Computed values

Ag4CaP2 (#65) by PBEsol (remark: without LO-TO splitting) => highest Γ-point phonon frequency 399 cm^-1
O11P4Pd2S (#3) by HSE06 => average volume per atom 15.1 Å3/atom
S2SnSr (#6) by PET-OMat-S (machine-learned potential) => E_f -1.30 eV/atom
AgCoHf4 (#123) by PBEsol+DMFT => largest long-lived d-shell local moment in the paramagnetic state 0.523 μ_B, maximum instantaneous local moment of a d shell 1.503 μ_B, quasiparticle mass enhancement factor m*/m_b 1.489
Bi2Se6Sn3 (#162) by PBEsol => Debye temperature (elastic) 183.6 K
Al3P2Sb (I-4m2) by SCAN0 => computed minimum direct band gap 2.710 eV
O2Sc2Se (#164), -2% uniaxial strain along [0001] by rSCAN => computed minimum direct band gap 2.545 eV
Ba2Br2HgOS (#8) by PBEsol (remark: doubtful: the cell and its end members may not have kept one structure) => E_mix (ref. Ba2HgO2Br2 and Ba2HgS2Br2, both C2/m) 38.71 meV per atom
Ca2O3Sc (#71) by HSE06 (remark: without LO-TO splitting) => highest Γ-point phonon frequency 432 cm^-1
BaRh2Sn2 (#139) by r2SCAN+rVV10 => E_f -0.67 eV/atom
Cd2O4SnZn (#74) by PBEsol => density of states within about 0.4 eV of the Fermi energy 0.063 states/eV per atom
As4GaIn4Sb (#119), +1.5% biaxial strain in the (001) plane by PBEsol (remark: without LO-TO splitting) => highest Γ-point phonon frequency 227 cm^-1
As2Cs3Na3 (#166) by LDA => computed VBM–CBM gap 0.26 eV
Li2Te (P4/nmm) by HSE06 => lattice parameter along the a axis 4.269 angstrom, unit-cell parameter c 6.972 angstrom, density ρ 3.699 g/cm3, mean nearest-neighbor separation 2.756 angstrom [lab value: Li2Te (fluorite, Fm-3m): density = 3.39 g/cm³ (X-ray)]
PbSbY2Zr2 (#74) by PET-MAD-S 1.6 (machine-learned potential) => G_H 35.19 GPa, aggregate Young's modulus Y (VRH) 89.42 GPa, highest phonon frequency at q = 0 for the cell used in the calculation 207.8 cm^-1, E_mix (ref. YZrPb and YZrSb, both P4/nmm) 8.887 meV per atom, VRH Poisson's ratio 0.271, longitudinal sound speed in the polycrystalline material 3.932 km s⁻¹
BaMg5P4 (#164), +0.75% uniaxial strain along [1-100] by r2SCAN (remark: without LO-TO splitting) => highest Γ-point phonon frequency 358 cm^-1
SrPt4O8 (R-3m) by r2SCAN+rVV10 => average volume per atom 15.3 Å3/atom
BiO11SbTi4 (#8) by r2SCAN => average volume per atom 12.1 Å3/atom
BaCaBeSb2 (Cmc21) by SevenNet-0 (machine-learned potential) => E_f -0.74 eV/atom
AlIrLiZr (#216) by HSE06 => average volume per atom 15.5 Å3/atom
AlInSe2Te (#8), -1.6% biaxial strain in the (001) plane by LDA => density of states within about 0.2 eV of the Fermi energy 0.127 states/eV per atom
Al2Pd (#189) by PET-OMAD-S (machine-learned potential) => bulk modulus K 127 GPa
P2PbZn (#122) by PBEsol => elastic stiffness constant C44 45.12 GPa, highest phonon frequency at q = 0 for the cell used in the calculation 334.4 cm^-1, VRH Poisson's ratio 0.276, longitudinal sound speed in the polycrystalline material 4.307 km s⁻¹, v_t (polycrystal) 2.396 km s⁻¹, Debye temperature (elastic) 277.4 K
AuMg3Pt2 (#123) by r2SCAN => computed VBM–CBM gap 0.00 eV